At the DFT-r2SCAN level, InN (space group P6_3mc) doped with 8.9×10²⁰ cm⁻³ of Ge replacing 2.78% of the In atoms (periodic array of neutral dopants, at the undoped r2SCAN lattice, site symmetry 3m) (remark: not checked against measurements) shows an avg. NN bond length at the Ge atom of 1.924 angstrom, a d_min(Ge–NN) of 1.918 angstrom, a longest Ge nearest-neighbor bond length of 1.926 angstrom, a Ge off-centering distance of 0.01 angstrom and a mean NN distance dNN of the replaced atom (undoped host) of 2.163 angstrom.

At the DFT-r2SCAN level, an O atom (bonded to 3 In and 1 Ga; 2.71 Å from the defect) at an O vacancy with one H 6.8 Å away (charge +1; as H on metal; the missing O was bonded to 2 In, 1 Ga and 1 Zn; the metals nearest to the vacant site are Zn at 1.9 Å, In at 1.9 Å, Ga at 2.3 Å, In at 2.5 Å and In at 3.4 Å) in amorphous In-Ga-Zn oxide (In:Ga:Zn = 3:2:1) (remark: such values missed their lab check; a learned potential made the glass; includes a lasting rearrangement of the glass) shows a ¹⁷O QCC (C_Q) of -1.58 MHz and a quadrupolar asymmetry of 0.77.

At the ωB97M-V/C-PCM//B3LYP-D4 level, aqueous-phase oxidation of the Si-Si bond of SiF3-Si(GeH3)3 (SiGe cluster model) by HO2⁻ (3 further explicit waters, etchant at 1 mol/L, multistep oxidation) (remark: this method missed its lab check; the change with temperature is unreliable; another path, with a much lower barrier, may be taken instead) shows a log10(k_Eyring/s⁻¹) per bond at 80 °C with 1 mol/L etchant of 7.0.

According to r2SCAN+rVV10, the etch step *Hf + *OH + HF(g) → *Hf-F + H2O(g) (HF turning OH into H2O) on aminated monoclinic HfO2(001), with 3.8 bridging NH2 and 3.8 bridging OH per nm² (1.06 nm² cell) (remark: not checked against measurements; other bonds change too; the path doesn't form the gaseous product; the surface is metastable, as it has a lower form) has a reverse barrier from the adsorbed products of 0.31 eV.

According to transition-state theory on HSE06-D3(BJ)//r2SCAN+rVV10, the etch step (*Ge)2(*GeH)GeBr + HF(g) → (*Ge)2GeBrF + *GeH2 (HF breaking the Ge-Ge dimer bond) on Ge(100)-(2×1), with one H on each dimer atom (1.28 nm² cell) (remark: r2SCAN+rVV10 missed its lab check on barriers) has a log₁₀ of the barrier-crossing rate (s⁻¹ per free site) from the gas phase at 25 °C and 1 Torr of -19.0, a log₁₀ of the barrier-crossing rate (s⁻¹ per free site) from the gas phase at 250 °C and 1 Torr of -9.5, a log₁₀ of the barrier-crossing rate (s⁻¹ per free site) from the gas phase at 600 °C and 1 Torr of -4.3, a log10 k (k in s⁻¹, reaction from the adsorbed state, 25 °C) of -14.3, a log10 k (k in s⁻¹, reaction from the adsorbed state, 250 °C) of -2.8 and a log10 k (k in s⁻¹, reaction from the adsorbed state, 600 °C) of 3.3.

According to optB88-vdW//rev-vdW-DF2, the reaction HCOOH* → HCO* + OH* on Rh(111) precovered with 1.9 acac per nm² (1.57 nm² cell, acac: acetylacetonate) (remark: the same calculation in rev-vdW-DF2 missed its lab check on clean surfaces' barriers) has an Ea from the adsorbed reactant of 0.37 eV and a reverse activation barrier from the separately adsorbed products of 0.41 eV.

According to DD-r2SCAN, the point defect V_Zr in zircon (ZrSiO4) (net spin 1 μB at charge +1 and 0 μB at charge 0) (remark: the carrier changes its orbital on the way; from an extrapolated curve; such barriers missed their lab check, and real ones can be far lower) has a height of the crossing point above the initial-state minimum in the configuration coordinate diagram, hole capture at q = 0 of 0.02 eV.

According to DFT-r2SCAN, the Zn_Si-S_Si associate in Si (in its lowest form at each charge) has an algebraically smallest eigenvalue of Pij, the elastic dipole tensor, in the +1 charge state with EF at the valence-band edge (positive if the crystal expands) of -4.1 eV, an elastic dipole P_mid (intermediate eigenvalue, positive for outward expansion of the crystal), charge +1, EF = VBM of 2.9 eV and a P_max(q = +1, EF = E_VBM), largest eigenvalue of the elastic dipole tensor (positive = expansion) of 3.1 eV.